Simulation summary

According to r2SCAN on HSE06 geometries, a Tc-for-Ti substitution in tetragonal SrTiO<sub>3</sub> [No. 140] (charge 0, spin 3/2, about C1 symmetry, nucleus: O with 1 Ti at 1.96 Å, 1 Tc at 1.97 Å and 3 Sr at 2.73 to 2.78 Å, 1.97 Å from the atom with the most spin, mean of 2 alike) (remark: some of the distortion may be the host's own) has a quadrupole coupling eQVzz/h of ¹⁷O of -2.71 MHz and a net spin on the atom (in its Voronoi cell) of 0.107 electrons.
According to r2SCAN on HSE06 geometries, a pair made of a La-for-Al substitution and a La-for-Al substitution in α-Al<sub>2</sub>O<sub>3</sub> (charge +1, spin 1/2, about C1 symmetry, nucleus: O with 3 Al at 1.87 to 1.97 Å and 1 La at 2.64 Å, with the most spin) has a quadrupole coupling eQVzz/h of ¹⁷O of -5.97 MHz and a net spin on the atom (in its Voronoi cell) of 0.429 electrons.
At the r2SCAN on HSE06 geometries level, La on Hf's site next to N on O's site in monoclinic HfO2 [P21/c] (charge -1, spin 1/2, on the O site with 4 Hf at a mean 2.20 Å, about C1 symmetry, nucleus: O with 2 Hf at 1.97 to 2.05 Å and 1 La at 2.23 Å, 4.45 Å from the atom with the most spin) (remark: this charge is never the stable one) shows a quadrupole coupling eQVzz/h of ¹⁷O of 1.46 MHz and a net spin on the atom (in its Voronoi cell) of 0.022 electrons.
At the HSE level, a pair made of a Sr-for-Hf substitution and a missing O atom in ordered Hf<sub>0.5</sub>Zr<sub>0.5</sub>O<sub>2</sub> [No. 7] (polar orthorhombic phase, Hf and Zr in alternate (001) planes, charge -1, spin 1/2, on the O site with 2 Hf and 1 Zr at a mean 2.11 Å, about C1 symmetry, nucleus: O with 2 Hf at 2.09 to 2.33 Å and 2 Zr at 2.16 to 2.24 Å, 2.24 Å from the atom with the most spin) (remark: the sign means little, as η is near 1) shows a quadrupole coupling eQVzz/h of ¹⁷O of -0.98 MHz and a field-gradient asymmetry η of 0.91.
At the r2SCAN on HSE06 geometries level, a Cr-for-Zr substitution in monoclinic ZrO<sub>2</sub> [No. 14] (charge 0, spin 1, about C1 symmetry, nucleus: O with 1 Cr at 2.02 Å and 3 Zr at 2.19 to 2.30 Å, 2.02 Å from the atom with the most spin) shows a quadrupole coupling eQVzz/h of ¹⁷O of -2.15 MHz and a net spin on the atom (in its Voronoi cell) of -0.013 electrons.
According to r2SCAN on HSE06 geometries, a pair made of a N-for-O substitution and an Y-for-Zr substitution in tetragonal ZrSiO<sub>4</sub> [No. 141] (charge 0, spin 1, about Cs symmetry, nucleus: O with 1 Si at 1.63 Å and 2 Zr at 2.15 to 2.30 Å, 2.6 Å from the atom with the most spin, mean of 2 alike) has a quadrupole coupling eQVzz/h of ¹⁷O of -2.22 MHz and a net spin on the atom (in its Voronoi cell) of 0.071 electrons.
According to r2SCAN on HSE06 geometries, a pair made of a Ga-for-Sn substitution and a missing O atom in rutile SnO<sub>2</sub> [No. 136] (charge +2, spin 1/2, about Cs symmetry, nucleus: O with 1 Ga at 1.96 Å and 2 Sn at 2.11 Å, 2.74 Å from the atom with the most spin, mean of 2 alike) has a quadrupole coupling eQVzz/h of ¹⁷O of 5.88 MHz and a net spin on the atom (in its Voronoi cell) of 0.052 electrons.
According to r2SCAN on HSE06 geometries, a pair made of a Ca-for-Ga substitution and a missing O atom in monoclinic Ga<sub>2</sub>O<sub>3</sub> (charge 0, spin 1/2, on the O site with 3 Ga at a mean 1.91 Å and the Ga site with 6 O at a mean 2.00 Å, about C1 symmetry, nucleus: O with 4 Ga at 1.86 to 2.07 Å, 1.86 Å from the atom with the most spin) (remark: this charge is never the stable one) has a quadrupole coupling eQVzz/h of ¹⁷O of -2.40 MHz and a net spin on the atom (in its Voronoi cell) of 0.043 electrons.
At the PBEsol on HSE06 geometries level, an Ir-for-Ti substitution in rutile TiO<sub>2</sub> [No. 136] (charge +2, spin 3/2, about D2h symmetry, nucleus: O with 3 Ti at 1.93 to 2.00 Å, 4.56 Å from the atom with the most spin, mean of 8 alike) (remark: the sign means little, as η is near 1) shows a quadrupole coupling eQVzz/h of ¹⁷O of -1.04 MHz.
According to r2SCAN on HSE06 geometries, a vanadium-for-Zn substitution in ZnO (charge +1, spin 1, about C3v symmetry, nucleus: O with 1 V at 1.92 Å and 3 Zn at 2.02 Å, 1.92 Å from the atom with the most spin) has a quadrupole coupling eQVzz/h of ¹⁷O of 0.11 MHz and a net spin on the atom (in its Voronoi cell) of 0.036 electrons.
According to r2SCAN on HSE06 geometries, a pair made of an Al-for-Mg substitution and a Ti-for-Mg substitution in MgO (charge 0, spin 3/2, about C2v symmetry, nucleus: O with 5 Mg at 2.00 to 2.10 Å and 1 Ti at 2.23 Å, 2.23 Å from the atom with the most spin, mean of 2 alike, the lower in isotropic coupling's size of 2 such) has a quadrupole coupling eQVzz/h of ¹⁷O of -0.11 MHz and a net spin on the atom (in its Voronoi cell) of 0.071 electrons.
At the r2SCAN on HSE06 geometries level, a pair made of a Zr-for-Si substitution and a Zr-for-Si substitution in low quartz (SiO<sub>2</sub>) (charge -1, spin 1/2, about C1 symmetry, nucleus: O with 2 Si at 1.61 to 1.62 Å, 3.58 Å from the atom with the most spin) (remark: a lower, rearranged state exists) shows a quadrupole coupling eQVzz/h of ¹⁷O of -4.99 MHz and a net spin on the atom (in its Voronoi cell) of 0.021 electrons.